DFT results

Calculations on a boron interstitial defect in cubic cobalt (Fm-3m) (ferromagnetic host, exposed to B2H6 and H2 at 1 bar each, provided no compound precipitates) with RPBE (remark: this method missed its lab check on heats of solution; beyond the dilute limit, so only a formal value) yield a log₁₀ solubility of B (B/host atomic ratio) at 100 °C of 1.3, a log₁₀ solubility of B (B/host atomic ratio) at 400 °C of 3.0 and a log₁₀ solubility of B (B/host atomic ratio) at 800 °C of 3.9.